DFT results

Crystal  Space group  System  Theory  Remark  Result  lab value
orthorhombic Ti3BN  Cmcm  -  PBEsol  -  volume 11.3 Å³/atom  -
tetragonal K4IrGaSn9  I4mm  -  r²SCAN+rVV10  -  formation energy -0.18 eV/atom  -
orthorhombic ordered Ga0.25Al0.75N  Pmn2_1  -  r²SCAN+rVV10  -  shear modulus 127 GPa; Young's modulus 317 GPa  -
SnGe2Si  Pna21  -  r2SCAN  -  calculated least direct gap 0.36 eV  -
orthorhombic KU2Pt4  Immm  -  r2SCAN  -  shear modulus 32 GPa; Young's modulus 87 GPa  -
orthorhombic Ba2Pd2Zn  Immm  -  r2SCAN  -  density 6.88 g/cm³; energy above competing phases 41 meV/atom; cohesive energy 3.27 eV/atom; states at Fermi level 0.69 per eV per atom  -
Sb3NF6  R3  -  HSE06  -  calculated least direct gap 5.20 eV; calculated band gap with spin-orbit coupling 5.01 eV  -
Ca5Pt2  C2/c  -  RPBE  -  adsorption energy of O by RPBE -2.15 eV; adsorption energy of OH by RPBE -2.08 eV; adsorption energy of O less that of OH by RPBE -0.07 eV  -
Ti3Ta3C5  Cm  -  r2SCAN  -  shear modulus 167 GPa; Young's modulus 407 GPa  -
cubic Pb7SnTe8  Fm-3m  -  HSE06 with spin-orbit coupling  -  calculated band gap 0.00 eV  -
Ca4GeSi  Pmc21  -  r2SCAN  -  bulk modulus 39 GPa  -
K4Si5O12  I-4  -  r2SCAN  -  density 2.37 g/cm³; energy above competing phases 62 meV/atom; cohesive energy 5.62 eV/atom  -
triclinic Sn7Nb12O44  P-1  (100) surface plane  r2SCAN  -  ionization energy 8.45 eV  -
K4LaBi3S8  R-3m  -  G0W0 with spin-orbit coupling  -  calculated band gap 2.04 eV  -
Ni7CuSi16  Fm-3m  -  r2SCAN  -  volume 13.2 Å³/atom  -
orthorhombic PtGe2O6  Pbcn  -  r2SCAN  -  volume 9.7 Å³/atom  -
MgS2O7  P-1  -  r2SCAN  -  electronic permittivity by r2SCAN 2.23  -
Ti2MoAu2  I4/mmm  -  r2SCAN  -  net magnetic moment 0.00 μB/atom  -
monoclinic ordered Zn7In0.5Ga1.5O10  P2/m  -  PBEsol  -  density 5.89 g/cm³; energy above competing phases 19 meV/atom  -
orthorhombic Ga2Te3  Imm2  -  r2SCAN  -  formation energy -0.39 eV/atom  Ga2Te3 (α, F-43m): formation enthalpy -239 kJ/mol, or -0.495 eV/atom
tetragonal Be3GePN5  P-4  (210) surface plane  r2SCAN  may be polar  surface energy 2.91 J/m2  -
Hf2NbSi2  P4/mbm  -  r2SCAN  -  volume 17.2 Å³/atom  -
half-Heusler ZrRuSb  -  -  r2SCAN  -  bulk modulus 148 GPa  -
2H-LiTaS2  P63/mmc  interstitial H  r2SCAN  -  binding energy of one added H atom -1.24 eV; volume that one added H atom takes up 3.8 Å³; change of the cell's net moment with one H atom added 0.00 μB  -
orthorhombic Cu2SiO3  Cmc2_1  -  B3LYP  -  calculated band gap 3.20 eV  -
Ti4NbC4  I4/m  interstitial H  r2SCAN  -  binding energy of one added H atom 0.72 eV; volume that one added H atom takes up -0.1 Å³; change of the cell's net moment with one H atom added 0.00 μB  -
Ba4As2Te  I-42d  -  r2SCAN  -  volume 37.5 Å³/atom  -
cubic PbSi31  I-43m  -  r²SCAN with spin-orbit coupling  -  inversion energy by r2SCAN (negative if inverted) 0.55 eV  -
triclinic KBa7Sr7Gd(O2)16  P1  -  r2SCAN  -  shear modulus 32 GPa; Young's modulus 84 GPa  -
trigonal Cs2RbSc9Hf6N18  P-31m  -  r2SCAN  -  net magnetic moment 0.00 μB/atom  -
triclinic Lu2Bi2Hf3O12  P-1  -  r2SCAN  -  shear modulus 69 GPa; Young's modulus 181 GPa  -
rhombohedral ordered Cd0.5Zn0.5O  R-3m  (10-11) surface plane  r2SCAN  -  surface energy 1.05 J/m2  -